We ran rev-vdW-DF2 on a bilayer of BiTeCl (Te-Bi-Cl from the bottom) in AbC AbC stacking (sites lettered from the bottom, anions in capitals) (remark: not checked against measurements; sensitive to the choice of valence shells) and found that its interlayer spacing d (between the facing atomic planes) is 2.949 Å.
We ran optB86b-vdW on a bilayer van der Waals heterostructure of MgBr2 on HfSe2 with parallel AbC AbC stacking (sites lettered from the bottom, anions in capitals, strained to a common lattice) (remark: not checked against measurements; sensitive to the choice of valence shells) and found that its interlayer spacing d (between the facing atomic planes) is 3.181 Å.
We ran DFT-LDA on a bilayer of PtSSe (S-Pt-Se from the bottom) in AbC AcB stacking (sites lettered from the bottom, anions in capitals) (remark: not checked against measurements) and found that its interlayer spacing d (between the facing atomic planes) is 2.659 Å, its ΔV (top vacuum − bottom vacuum) is 1214.4 mV, its interlayer C-mode frequency (rigid-layer approximation) is 20.2 cm-1 and its out-of-plane rigid-layer mode frequency is 31.9 cm-1.
When a bilayer of α-In2Se3-type Ga2Te3 (fourfold side down) on α-In2Se3-type Ga2Te3 (fourfold side up) in AcBbA AcCbA stacking (sites lettered from the bottom, anions in capitals) is calculated with DFT-LDA (remark: not checked against measurements; rough, as the gap is nearly or fully closed; a layer's own planes slip at some shifts, so it may keep its form only by symmetry), the interlayer spacing d (between the facing atomic planes) is 4.168 Å.
When a bilayer of SnSSe (S-Sn-Se from the bottom) in AbC AcB stacking (sites lettered from the bottom, anions in capitals) is calculated with optB86b-vdW (remark: not checked against measurements; sensitive to the choice of valence shells), the interlayer spacing d (between the facing atomic planes) is 2.978 Å.